Simulation summary

When 1/2[1-10](111) slip in cubic AlAs (aluminum arsenide) (F-43m, #216) (glide-type plane, not shuffle) is calculated with LDA on r2SCAN geometries (remark: not checked against measurements), the unstable stacking fault energy (relaxed only along the normal) is 3757 mJ/m².